First-principles data

With HSE06 on r2SCAN geometries, we obtain for an In atom (bonded to 4 O; 3.94 Å from the defect) at an O vacancy (charge 0; the missing O was bonded to 1 In, 1 Ga and 1 Zn; nearest metals Zn at 1.7 Å, In at 1.7 Å, Ga at 2.8 Å, In at 3.1 Å and Ga at 3.3 Å) in InGaZnO4 in a low-density amorphous state at 5.24 g/cm³ (remark: such values missed their lab check, which had only other elements; a learned potential made the glass; the sign means little, as η is near 1) a quadrupole coupling C_Q of ¹¹⁵In of 304 MHz. With detailed balance with unit sticking on rev-vdW-DF2, we obtain for AlBrI2* on Al-terminated Al3Ti(110) (remark: this method missed its lab check on binding energies) a log10 of the desorption rate constant in s⁻¹ (200 °C) of -7.0, a log10 of the desorption rate constant in s⁻¹ (300 °C) of -2.8 and a log10 of the desorption rate constant in s⁻¹ (400 °C) of 0.2. Calculations on the gas-phase reaction GeCl → Ge + Cl with PBE0-D3(BJ) yield a bond dissociation enthalpy at 298 K of 392.7 kJ/mol and a reaction entropy at 298 K and 1 bar of 87 J/(mol K). Calculations on the dissociation step *CH3N(C)CH3 → *N(CH3)2 + *C on the (110) facet of NiAl terminated by both Al and Ni with harmonic transition-state theory on RPBE//rev-vdW-DF2 yield a log10 of the forward rate constant in s⁻¹ (200 °C) of 0.7, a log10 of the forward rate constant in s⁻¹ (300 °C) of 2.6, a log10 of the forward rate constant in s⁻¹ (400 °C) of 4.0 and a log10 of the backward rate constant in s⁻¹ (300 °C, per site at unit coverages) of 8.4. Calculations on a surface Cu atom (bonded to 9 Cu, and to C of the adsorbate; 0.1 Å above the adsorbate-free surface's top heavy atom; one of 2 alike) beside reacted MgCp2 (split into C5H5Mg (on Cu) and C5H5 (on Cu)) on pristine Cu(111) (surface concentration Γ = 1.14 nm⁻²) with r2SCAN+rVV10 (remark: other products may be lower) yield a shortest bond length Cu-Cu of 2.50 Å, a longest bond length Cu-Cu of 2.63 Å and a bond length Cu-C (to the adsorbate) of 2.18 Å. With HSE06 hybrid DFT, we obtain for Bi substituting for Se in 2H-tungsten(IV) selenide (remark: not checked against measurements) a highest stable charge of 0.00 e and a lowest stable charge of -1 e. With r2SCAN+rVV10, we obtain for B1-phase AlN with Gd occupying 8.33% of cation sites (zero stress, one Al44Gd4N48 special quasirandom structure (SQS)) a volume per cation site of 17.84 Å³. Calculations on Σ3 (7 7 -11)/(-5 -5 13)[1-10] ATGB in fcc Ir with DFT (PBEsol) (remark: not checked against measurements) yield a work of separation of 5.00 J/m².